formula; space group; system; method; remark; magnetic moment per atom [μB per atom]
MnAgF3; #221; -; MGGAC; -; 0.98
NiCu2O2; #15; ↑↓↑↓ spin order; GGA-PBEsol; -; 0.00
stannite-type InMn2CuSe4; #121; uniaxial strain ε = -1% along [110]; LC-ωPBE; -; 0.00
KCu3V4O12; R-3; -; r²SCAN; -; 0.15
CrSb2Se6; R3; -; sX-LDA; -; 0.32
ZnAuNi2; #123; 7.5 GPa; MVS; -; 0.16
Sn3MnSr; #221; -; GGA-PBEsol; not the ground state; 0.00
PdMnZr4P2; #6; -; SCAN; -; 0.30
Cr3K2CsTe6; #12; ferromagnetic (100) planes stacked antiferromagnetically; PBEsol+SOC; -; 0.00
CePd2In; Fm-3m; -; LDA; -; 0.09
SnCrSrBaO6; #216; +3% (001) biaxial strain; HSE03; -; 0.20
PtCo2SiGe; #38; 6 GPa; LDA; -; 0.00
CoCdO2; #129; -; LDA; not the ground state; 0.75
Co8Mn4VTa3; #221; -; rMS-RPBEl; -; 1.50
Ga5CrY; #123; ferromagnetic order; r²SCAN; -; 0.41
Ru5Rh3; Im-3m; on the lattice of Ru5Co3; HISS; doubtful; 2.10
Al3Cr; #139; -; r2SCAN+rVV10; -; 0.00
PtRhMnTa; #47; UUD spin structure; PBEsol+SOC; -; 0.20
Mn3PdPt2; #156; ferromagnetic order; HSE; -; 2.34
MnGe3SSe3; Cm; -; BLYP; not the ground state; 0.62
Ni3Pt4Pd; #139; +1.5% (110) biaxial strain; r²SCAN; -; 0.59
MnYbSb2; #129; up-up-down-down antiferromagnetic order; MS-B86bl; 4f moments left out; 0.00
Fe2MnNb3; #123; -; GGA-PBEsol; -; 0.29
RuSrBa2S6; #87; -; r²SCAN; -; 0.01
Mn2YO6; #162; -; PBEsol+SOC; -; 0.56
Ni7Fe6Co; #123; -; r²SCAN; -; 1.67
CuCo7Ta3Ti; #156; -; mBEEF; -; 0.63
Pt4FeNi3; #123; -; HISS; -; 1.09
CoMo5Ti2; #47; uniaxial strain ε = +3% along [100]; GGA-PBEsol; -; 0.10
Rh2UGe2; #139; +2.4% strain along the [100] axis, no transverse cell relaxation; PBEsol+SOC; -; 0.00
AlTiO3; #62; uniaxial strain ε = +3% along [010]; GGA-PBEsol; -; 0.20
MnAlSb2O8; #65; -; HSE; -; 0.33